DFT results

According to r²SCAN, InGa2AlO6 in Pna2_1, #33 has a modulus of rigidity of 54 GPa and a Young's modulus (Y) of 140 GPa.

At the r2SCAN+rVV10 level, BaSc2O2 in I4/mmm, #139 shows a ρ_calc of 3.56 g/cc, an energy above the convex hull of competing phases of 154 meV/atom, a cohesive energy (E_coh) of 5.73 eV per atom and an electronic density of states at the Fermi level N(EF) of 0.34 per eV per atom.

According to r²SCAN, Ag5Si2 in Cmcm, #63 has a total magnetic moment per atom of 0.00 Bohr magnetons per atom.

According to r²SCAN, Mo3N2 in R-3m, #166 has an E_f of -0.42 eV per atom.

At the the Boltzmann equation for a metal (on r2SCAN's electron-phonon coupling, with PBEsol's spin-orbit correction) level, Sc2SbO in Pmmn, #59 shows a r2SCAN electron mean free path at 300 K, including any spin-orbit correction of 5.2 nm, an intrinsic (phonon-limited) resistivity ρe-ph at T = 300 K (r²SCAN plus SOC correction, if any) of 38.97 uOhm cm, an electrical resistivity of a square nanowire 8 nm wide at 300 K (r2SCAN, with any SOC correction) of 37.6 uOhm cm, a Drude relaxation time at 300 K (r2SCAN, with any spin-orbit correction) of 11.1 fs, a ratio of the resistivity along the least conductive direction to that along the most conductive of 20.64 and an e-ph-limited resistivity at 300 K, minimised over current direction of 25.12 uOhm cm.

At the HSE level, Pr2ThS5 in Pnma, #62 (remark: 4f levels left out) shows a theoretical lowest direct bandgap of 2.22 eV.

According to r²SCAN, Zr6FeGa2 in P-62m, #189 has a ρ_calc of 6.88 g/cc, an energy above the convex hull of competing phases of 40 meV/atom, a cohesive energy (E_coh) of 5.29 eV per atom and an electronic density of states at the Fermi level N(EF) of 0.94 per eV per atom.

According to HSEsol, GaAlSb2 in P-4m2 has a theoretical lowest direct bandgap of 1.24 eV, a theoretical energy gap including spin-orbit interaction of 0.82 eV, a ρ_calc of 4.97 g/cc and an energy above the convex hull of competing phases of 4 meV/atom.

At the r2SCAN+rVV10 level, Cs2SmF5 in Pnma, #62 shows an E_f of -3.71 eV per atom.

According to r²SCAN, Sc2FeCo5B2 in P4/mbm has a bulk modulus of 191 GPa.

At the r²SCAN level, AlTi4ON2 in P6_3/mmc, #194 shows a bulk modulus of 198 GPa.

At the r2SCAN+rVV10 level, Cu2MgIn2S5 in Cm, #8 shows an E_f of -0.82 eV per atom.